DFT results

r²SCAN+D4 run on MgB₂F₈ (space group C2/m, #12), neutral F vacancy (site 1 of 3), 33-site supercell finished: net spin moment of the cell = 1 μB, largest spin moment on one atom = 0.144 μB
PBEsol+SOC run on baddeleyite-type TiO2 (space group P21/c), Na substituting for Ti, 1 in 8 finished: net spin moment of the cell = 1.012 μB, largest spin moment on one atom = 0.526 μB, largest orbital moment on one atom, in size = 0.002 μB
PBEsol run on CuAgSc₄ (space group P4/mmm, #123), Cd on the Cu site, 1 in every 4 substituted (remark: doubtful) finished: net spin moment of the cell = 6.712 μB
r²SCAN run on ZrSiO4 (space group I41/amd), Fe substituting for Zr, 1 in 6 (remark: doubtful: the moment doesn't fit the electron count, so bands are partly filled on this k-mesh) finished: net spin moment of the cell = 4.505 μB, largest spin moment on one atom = 4.029 μB
TASK run on KO₂Cl (space group Cmcm, #63), P on the O site, 12.5% P-doped finished: net spin moment of the cell = 1 μB, largest spin moment on one atom = 0.378 μB
r²SCAN run on Ag₃PSe₄ (space group Pmn2₁, #31), Sb on the Se site (site 1 of 3), 1 in every 16 substituted finished: net spin moment of the cell = 1 μB, largest spin moment on one atom = 0.259 μB
PBEsol run on Bi₄Si₃O₁₂ (space group I4̄3d, #220), vanadium on the Si site, 1 in every 6 substituted finished: net spin moment of the cell = 1 μB, largest spin moment on one atom = 0.688 μB
PBEsol run on wurtzite GaN, Eu on the Ga site, 1 in every 18 substituted finished: net spin moment of the cell = 6 μB, largest spin moment on one atom = 6.028 μB
r²SCAN run on Mg2SiO4 (space group Fd-3m), Mn substituting for Mg, 1 in 16 finished: net spin moment of the cell = 5 μB, largest spin moment on one atom = 4.318 μB
r²SCAN run on low-pressure Mg₃BN₃, Fe on the B site, 1 in every 8 substituted finished: net spin moment of the cell = 1 μB, largest spin moment on one atom = 0.135 μB
PBEsol run on CdHg3Se4 (space group Pmn21), P substituting for Se (site 1 of 3), 1 in 16 (remark: doubtful) finished: net spin moment of the cell = 0.453 μB, largest spin moment on one atom = 0.060 μB
HISS run on V₃NbO₈ (space group Pm, #6), neutral O vacancy (site 8 of 8), 24-site supercell finished: net spin moment of the cell = 8 μB, largest spin moment on one atom = 1.524 μB